Computed values

ωB97X-D3(BJ) gives the transition state of the gas-phase abstraction Ir(cod)Cp + H → Ir(cyclo[CH2CH2CHCHCH2CHCHCH])Cp + H2 (doublet path; cod: 1,5-cyclooctadiene) a modulus of the imaginary frequency ω‡ of 1325 1/cm, a Hirshfeld charge of the first reactant fragment of 0.06 e and a net unpaired spin population on the atoms from the first reactant of 0.54.
ωB97X-D3(BJ) predicts that the transition state of the gas-phase ligand exchange Ir(CH2CHCHCH2)Cp + Al(CH3)3 → Ir(CH2CHCHCH2)(CH3) + Al(CH3)2Cp (singlet path, step 2 of 2) has a modulus of the imaginary frequency ω‡ of 132 1/cm, a length of the extra iridium-aluminum bond connecting the two reaction partners of 2.51 Å, an Ir-Al MBO (additional reactant–reactant bond) of 0.25 and a Hirshfeld charge of the first reactant fragment of 0.09 e.
B3LYP-D4/C-PCM predicts that the second transition state in the aqueous cleavage of the Si-O bond of Si(OSiH3)2(OH)-OSiH3 (a cluster model of SiO2) by HF with HCl (3 further explicit waters, etchant at 1 mol/L, its parts already together, associative path; at this point: H transfer) has a modulus of the imaginary frequency ω_i of 320 1/cm.
B3LYP-D4/C-PCM predicts that the second transition state in the aqueous cleavage of the Hf-O bond of Hf(OH)3-OTi(OH)3 (a cluster model of doped or mixed HfO2) by HF with H3O⁺ (3 further explicit waters, etchant at 1 mol/L, its parts already together, a path on which the metal first binds the new group; at this point: 2 H transfers) has a modulus of the imaginary frequency ω_i of 579 1/cm.
B3LYP-D4/C-PCM gives the second transition state in the aqueous cleavage of the In-O bond of In(OH)2(H2O)-OZn(OH)(H2O)2 (a cluster model of an oxide of In, Ga, Zn or Sn, such as IGZO or ITO) by oxalic acid (3 further explicit waters, etchant at 1 mol/L, a path on which the metal first binds the new group; at this point: In-O forms) a modulus of the imaginary frequency ω_i of 80 1/cm and an angle between the incoming and leaving groups at the reaction center of 78 °.
ωB97X-D3(BJ) gives the transition state for the gas-phase ligand-exchange reaction SiH(CH3)3 + SiCl(CH3)3 → SiHCl(CH3)2 + Si(CH3)4 (singlet path, step 1 of 2) a modulus of the imaginary frequency ω‡ of 185 1/cm, a length of the extra hydrogen-silicon bond connecting the two reaction partners of 1.91 Å, a H-Si MBO (additional reactant–reactant bond) of 0.17, a length of the extra hydrogen-chlorine bond connecting the two reaction partners of 1.99 Å, a H-Cl MBO (additional reactant–reactant bond) of 0.19 and a Hirshfeld charge of the first reactant fragment of 0.16 e.
B3LYP-D4/C-PCM predicts that the first activated complex in the wet etching of the Si-N bond of silicon nitride cluster Si(NH2)F2-NHSiH3 by HF2⁻ with NH4⁺ in water (3 further explicit waters, etchant at 1 mol/L, its parts already together, associative path; at this point: Si-F forms) has a modulus of the imaginary frequency ω_i of 78 1/cm.
ωB97X-D3(BJ) predicts that the transition state of the gas-phase insertion TaH3Cp2 + SiCl2 → TaH2(SiHCl2)Cp2 (singlet path) has a modulus of the imaginary frequency ω‡ of 155 1/cm and a Hirshfeld charge of the first reactant fragment of 0.39 e.
ωB97X-V gives the transition structure for the gas-phase insertion reaction between WF6 and GeH2 to give W(GeH2F)F5 (singlet path, step 2 of 2) a modulus of the imaginary frequency ω‡ of 118 1/cm and a Hirshfeld charge of the first reactant fragment of -0.29 e.
ωB97X-D3(BJ) predicts that the transition state for the gas-phase protolysis reaction Ti(CH3O)Br3 + CH3OH → Ti(CH3O)2Br2 + HBr (singlet path) has a modulus of the imaginary frequency ω‡ of 708 1/cm and a Hirshfeld charge of the first reactant fragment of -0.07 e.
ωB97X-D3(BJ) gives the activated complex of the gas-phase reaction in which Si2Cl6 silylates ZrCl4 to yield Zr(SiCl3)Cl3 and SiCl4 (singlet path) a modulus of the imaginary frequency ω‡ of 113 1/cm, a r(Zr-Cl) for the shorter additional inter-reactant bond of 2.73 Å, a Mayer BO (Zr-Cl, shorter additional reactant–reactant bond) of 0.38, a Zr–Cl bond length for the longer additional bond between the two reactants of 2.79 Å, a Mayer bond order of the longer additional Zr-Cl bond between the two reactants of 0.32 and a length of the extra zirconium-silicon bond connecting the two reaction partners of 3.13 Å.
ωB97X-D3(BJ) predicts that the transition state of the gas-phase protolysis Rh(EtCp)(cod) + HCl → Rh(cod)Cl + EtCpH (singlet path; EtCpH: 1-ethylcyclopentadiene, cod: 1,5-cyclooctadiene) has a modulus of the imaginary frequency ω‡ of 298 1/cm and a Hirshfeld charge of the first reactant fragment of 0.47 e.